First-principles data

In the lab, PbO (Pbcm) shows a density of 9.6 g/cm³ (β, orthorhombic (massicot)) and a bulk modulus of 23 GPa (massicot, isothermal).
Task: estimate the r2SCAN+rVV10 result for massicot (lead monoxide).
Answer: shear modulus 14.8 GPa, Young's modulus 38.0 GPa, Poisson ratio 0.28, density 9.64 g/cm³, hydrostatic bulk modulus 24.9 GPa and universal anisotropy index 7.5

Q: What does r2SCAN + SOC give for K$_2$TlGaCl$_4$ in P2/m?
A: The valence spin splitting is 0.00 meV, the valence spin splitting coefficient α is 0.00 eV Å, the conduction spin splitting is 0.00 meV and the conduction spin splitting coefficient α is 0.00 eV Å.

Q: What does r²SCAN give for TiPd$_5$Cu$_4$ in P4/mmm?
A: The reflectance (450 nm) is 54 %, the reflectance (550 nm) is 61 %, the reflectance (633 nm) is 65 % and the reflectance (650 nm) is 65 %.

Q: What does r²SCAN give for dimanganese arsenide (Mn$_2$As) in P4/nmm?
A: The net magnetic moment is 0.00 μB/atom.

Task: estimate the r2SCAN+U+rVV10 result for PbCrSn$_2$Cl$_8$ in P$\bar{1}$.
Answer: energy above hull 70 meV/atom, density 3.86 g/cm³ and formation energy with spin-orbit coupling -1.154 eV/atom

Task: estimate the r²SCAN result for W$_2$Mo in P$\bar{3}$m1.
Answer: permittivity at 633 nm (ε1) 3.9 and permittivity at 633 nm (ε2) 30

Task: estimate the r²SCAN result for Y$_2$ScRu$_3$ in Cmmm.
Answer: interband ε2 (3 eV) 9.3 and interband ε2 (5 eV) 10

Q: What does r2SCAN+rVV10 give for C$_{13}$H$_{13}$N$_5$O in P$\bar{1}$?
A: The mean electron effective mass is 4.20 m_e.